First-principles data

r2SCAN meta-GGA run on Ca₂Ge₃Ir₄Nb [P4̄m2, tetragonal] finished: DOS(E_F) (with SOC) = 0.56 per eV per atom
r2SCAN meta-GGA run on Zr6ZnIn [P4/mmm] finished: magnitude of C_Q(In) = 11.1 MHz, highest In NQR frequency = 1.84 MHz
r2SCAN+rVV10 run on O₆Pd₂Sn [C2/m, monoclinic] finished: electron effective mass m* = 1.30 m0
r2SCAN meta-GGA run on B₂HfMn₃ [P6/mmm, hexagonal] finished: Hf 5d projected DOS at the Fermi level (states/eV per Hf atom) = 0.44, Mn 3d projected DOS at the Fermi level (states/eV per Mn atom) = 0.63, B 2p projected DOS at the Fermi level (states/eV per B atom) = 0.079